Calculated properties

At the ωB97M-V//r2SCAN+rVV10 level, the reaction O-H* + AlCl3 → O-AlCl2* + HCl at a full inhibitor layer of (dimethylamino)trimethylsilane (bound by SiMe3(NMe2) + H* → SiC3H9* + C2H7N; 2.8 per nm²), less one molecule per cell, on amorphous SiO$_{2}$ with 4.1 OH/nm² (A = 1.45 nm² per cell) (remark: not checked against measurements; one patch of a glass that a learned potential made; the slab has a lower form) shows a TS energy relative to separated reactants of -0.80 eV, an E$_{TS}$ − E$_{IS}$, with the adsorbed state as initial state (IS) of 0.70 eV, a transition-state energy difference between the inhibited and uninhibited surfaces (inhibited − uninhibited, each at its best site) of 0.24 eV, a ΔE$_{rxn}$ (separated reactants → adsorbed products) of -1.36 eV and an E(separated products) − E(separated reactants) of -1.02 eV.